DFT results

rutile germanium oxide, Ga atom occupying a Ge lattice site (Ga<sub>Ge</sub>), -1 charge state, 1 × 10²⁰ defects per cm³, excluding scattering by free carriers, isotropic average
functional: r2SCAN + T-matrix and Boltzmann transport
remark: this method missed its lab check on dopants that give free carriers; the defect's scattering is probably a little low
k<sub>L</sub> (T = 200 K): 90.1 W/(m K)
k<sub>L</sub> (T = 400 K): 36.0 W/(m K)
k<sub>L</sub> (T = 600 K): 22.6 W/(m K)

the reaction Ru(CH3C(O)CHC(CH2)O)(acac)2* → Ru(acac)2* + CH3C(O)CHC(CH2)O* on Ru(0001) precovered with 15.7 Si per nm², 1.59 nm² cell, acac: acetylacetonate
functional: r2SCAN+rVV10//rev-vdW-DF2
remark: this method puts whole depositions too far uphill; the search may have missed a lower arrangement of the layer
reaction energy at infinite separation of the adsorbed species: -2.46 eV

gaseous methoxo(methyl)bis(methylcyclopentadienyl)zirconium (Zr(MeCp)2Me(OMe)), Zr atom (bonded to O and 11 C), single molecule in vacuum
functional: HSE06 ΔSCF on r2SCAN+rVV10 geometries
remark: its lab check passed, but lacked some of these elements; its calibration, in a metal, may not carry over; less sure for a transition metal in a compound
binding energy E<sub>b</sub> of the zirconium 3d5/2 level with respect to the vacuum level on a scale anchored to one measured peak: 185.63 eV

amorphous multicomponent oxide with In, Ga and Zn cations in a mole ratio of 2:3:1, In atom (neighbours O at 2.07, 2.08, 2.11, 2.14 and 2.19 Å; nearest metal Ga at 3.14 Å; 5.97 Å from the defect) at an O vacancy holding one H (charge 0; as H on metal; the missing O was bonded to 1 In and 2 Ga; nearest metals In at 2.0 Å, Zn at 2.2 Å, In at 3.1 Å, Ga at 3.2 Å and Ga at 3.2 Å)
functional: LAK on r2SCAN geometries
remark: not checked against measurements; a learned potential made the glass; the isotropic part lacks core polarization; this form is never the stable one in HSE06
A<sub>iso</sub>(¹¹⁵In): 24.1 MHz
smallest-magnitude principal value of the ¹¹⁵In hyperfine tensor: 22.5 MHz
¹¹⁵In HFCC (intermediate-magnitude principal component): 24.0 MHz
largest-magnitude principal value of the ¹¹⁵In hyperfine tensor: 25.8 MHz

Al(111) slab with a single As-for-Al substitution at 4.7 Å depth
functional: rev-vdW-DF2
remark: this method missed its lab check on pure metals
energy change on replacing one aluminum atom with arsenic drawn from gaseous AsH<sub>3</sub> less 3/2 H<sub>2</sub>, the removed atom going to solid aluminum: -0.40 eV

hydroxylated α-Al<sub>2</sub>O<sub>3</sub>(0001) with 15.3 bridging OH/nm², reaction O-H* + MoOCl4 → O-MoOCl3* + HCl (first ligand exchange), 1.37 nm² supercell
functional: r2SCAN+rVV10
zero-point correction to the activation barrier (from an intermediate): -0.09 eV
ZPE correction to the transition state energy, referenced to the separated reactants: -0.14 eV
zero-point energy correction to the adsorption energy before reaction: -0.02 eV
zero-point energy correction to the reaction energy from the separated reactants to the separated products: -0.15 eV

a-In-Ga-Zn-O (In:Ga:Zn = 2:1:1) containing an H_i defect, sample #5, 171 atoms
functional: r²SCAN
remark: a learned potential made the glass; not checked against measurements; the RPA puts such levels lower in energy
charge transition level ε(+1/-1) below the CBM using the lowest-energy site of each charge state (-1 state restricted to the hydride): -1.27 eV

reaction of H<sub>2</sub>O with SiH(OH)<sub>2</sub>(GeH<sub>3</sub>) in water to give Si(OH)<sub>3</sub>(GeH<sub>3</sub>) and H<sub>2</sub>, non-ionized species at 1 mol·L⁻¹ in pure water, solvent not modeled explicitly
functional: DLPNO-CCSD(T)/CBS//B3LYP-D4 plus ωB97M-V/SMD solvation
remark: checked against only a few measurements
G(products) − G(reactants) at 25 °C: -88.9 kJ/mol

ReO<sub>2</sub>⁻ + NH<sub>2</sub> channel of dissociative attachment to ReO<sub>2</sub>(NH<sub>2</sub>) in the gas phase
functional: CCSD(T)//ωB97X-D3(BJ)
remark: not checked against measurements; some of this molecule's thresholds have a large triples correction
thermochemical onset at 0 K: 2.21 eV

net ALD reaction Co(CO)<sub>4</sub>(g) + 2 SiH<sub>3</sub>N(CH<sub>3</sub>)<sub>2</sub>(g) → CoSi<sub>2</sub>(s) + 4 H<sub>2</sub>(g) + 4 CO(g) + 2 CH<sub>3</sub>NCH<sub>2</sub>(g)
functional: ωB97M-V with measured sublimation enthalpies and rev-vdW-DF2's formation energy of the solid
remark: this method missed its lab check
heat of reaction at 298 K (ΔH): 1.16 eV

amorphous SiO<sub>2</sub> functionalized with Si-CH<sub>3</sub> at 4.1 groups per nm², etch step (*O)3Si(CH3) + HCl(g) → (*O)3SiCl + CH4(g) (HCl replacing CH3), scission of the 1.85 Å bond at the Si with starting bonds Si-O 1.62, 1.64, 1.67 Å and Si-C 1.85 Å, in-plane cell area 1.45 nm²
functional: r2SCAN+rVV10
remark: this method missed its lab check on barriers; may include the release of crowding strain; one patch of a glass that a learned potential made; one site of one small amorphous model
ΔE‡ relative to the adsorbed reactants: 1.89 eV
saddle-point energy relative to the separated-reactant asymptote: 1.57 eV
reverse activation energy relative to the adsorbed products: 2.83 eV

gas-phase reaction [Sn(OEt)4]2 → 2 Sn(OEt)4
functional: ωB97M-V//PBE0-D3(BJ)
remark: not checked against measurements
heat of dissociation at 298 K: 155.1 kJ/mol
reaction Gibbs energy, Δ<sub>r</sub>G, at T = 298 K and p = 1 bar: 85 kJ/mol
reaction Gibbs energy, Δ<sub>r</sub>G, at T = 500 K and p = 1 bar: 39 kJ/mol
reaction Gibbs energy, Δ<sub>r</sub>G, at T = 700 K and p = 1 bar: -5 kJ/mol